| Formula | Symmetry | Functional | Remark | B/G | Longitudinal elastic wave velocity (vl) [km s⁻¹] | vt [km s⁻¹] | vm [km s⁻¹] | Characteristic Debye temperature Θ [K] | Minimum lattice thermal conductivity [W/(m K)] |
|---|---|---|---|---|---|---|---|---|---|
| Ca2ScPt3Si4 | P-4m2 | r2SCAN | metallic, and in good metals electrons carry most of the heat | 2.95 | 4.79 | 2.31 | 2.60 | 294 | 0.75 |
| YbRh3B2 | P6/mmm | r2SCAN | metallic, and in good metals electrons carry most of the heat | 1.91 | 5.84 | 3.24 | 3.61 | 457 | 1.2 |